{"compound": "Y3RuAl3Sn2", "space_group": "P31m", "system": "neutral Sn vacancy, 27-atom cell", "method": "r²SCAN+rVV10+SOC", "electronic DOS in a window of about ±0.4 eV centered on the Fermi energy [states/eV per atom]": 0.370}
{"compound": "Fr2NiH3F", "space_group": "Fmm2", "method": "DFT (PBEsol)", "formation energy referenced to the I4/mmm phases of Fr2NiH4 and Fr2NiF4 [meV atom⁻¹]": -20.44}
{"compound": "Ra2ScPtO6", "space_group": "Fm-3m", "system": "neutral interstitial O, supercell of 40 atoms", "method": "MGGAC", "electronic DOS in a window of about ±0.4 eV centered on the Fermi energy [states/eV per atom]": 0.473}
{"compound": "Nb3C2", "space_group": "R-3c", "system": "neutral interstitial Nb, supercell of 40 atoms", "method": "r2SCAN meta-GGA", "electronic DOS in a window of about ±0.4 eV centered on the Fermi energy [states/eV per atom]": 0.402}